| compound | symmetry | case | method | defect formation enthalpy at mid-gap EF under the growth conditions most favourable to the defect [eV] |
|---|---|---|---|---|
| K2PtS2 | Immm, #71 | P substitutional on S | the study of a defect (r²SCAN, against HSE06's band edges) | 0.98 |
| K2SiS3 | C2/m, #12 | P substitutional on S | the study of a defect (r²SCAN, against HSE06's band edges) | 0.90 |
| CaB2C2 | I4/mcm, #140 | interstitial H atom | the study of a defect (r²SCAN, against HSE06's band edges) | 1.04 |
| LaTh3N5 | P3m1, #156 | Sr substitutional on La | the study of a defect (r²SCAN, against HSE06's band edges) | 0.41 |